{"compound": "ZrTa2W3", "space_group": "P4/mmm", "method": "SevenNet-0 (machine-learned potential)", "elastic stiffness coefficient c44 [GPa]": 32.95, "VRH Poisson's ratio": 0.427, "aggregate compressional wave velocity VP [km/s]": 4.123, "transverse sound velocity vt of the polycrystalline aggregate [km/s]": 1.472, "ΘD (elastic) [K]": 191.1}
{"compound": "NbTi2AlB", "space_group": "P4/mmm", "method": "hybrid DFT (HSE06)", "remark": "without LO-TO splitting", "maximum zone-center phonon frequency (no LO-TO splitting) [cm-1]": 751}